Calculated properties

## tetraindium triselenide [Pnnm, #58]
r2SCAN+rVV10 results
volume: 27.8 Å³ per atom

## (001)-oriented TmNb₃MoS₈ surface [Cmcm, #63]
RPBE results
remark: on (001), nearest to Tm
barrier to splitting gaseous CO2 in RPBE: 0.51 eV
energy of CO2's fragments side by side in RPBE: 0.39 eV
transition-state energy for splitting CO2 in RPBE: 0.51 eV

## (110)-oriented Ta₂NiRhBe₂ surface [Cmcm, #63], NSP calculation
r2SCAN results
work function: 4.19 eV

## AuIn₂S₃Cl [R3̄m, #166]
r2SCAN+rVV10 results
volume: 22.9 Å³ per atom

## CsCuAl₂Te₄ [Ima2, #46], nickel substituting for copper
the study of a defect (r2SCAN+rVV10, against HSE06's band edges) results
defect's formation energy in mid-gap, under the growth that favours it: 0.58 eV

## HfSe [P-6m2]
r2SCAN results
shear modulus: 83 GPa
Young's modulus: 206 GPa

## BaSrScO₃Cl [P4̄2₁m, #113]
HSE06 results
calculated band gap: 5.26 eV

## Co2TcO4(OH)3 [P21/m]
r2SCAN+U+rVV10 results
remark: the magnetic order is undecided
net magnetic moment: 0.46 μB per atom

## SeS3 [P21]
r2SCAN+rVV10 results
volume: 26.9 Å³ per atom

## CaRh₂Sn [Fm3̄m, #225]
r2SCAN results
volume: 17.5 Å³ per atom

## K₄Ta₂Se₉ [P1, #1]
r2SCAN results
bulk modulus: 13 GPa

## (101̄4)-oriented Ag₁₆PdTa₁₄WO₄₈ surface [R3̄, #148]
r2SCAN results
surface energy: 1.15 J/m²

## Ru4AlGe3 [Pmmm], (100) surface
RPBE results
remark: on the second side of (100), nearest to Ru
barrier to splitting gaseous H2 in RPBE: 0.08 eV

## RaZrO₃ [Pm3̄m, #221]
HSE06 results
calculated least direct gap: 4.85 eV

## β-copper thiocyanate [R3m, #160]
r2SCAN results
remark: no self-trapped carrier was found
hole self-trapping energy: 0.00 eV

## ScTi₂V₃Ga₃C₃ [Cmc2₁, #36], neutral carbon-site vacancy
r2SCAN results
change of the net moment by a vacancy: 3.06 μB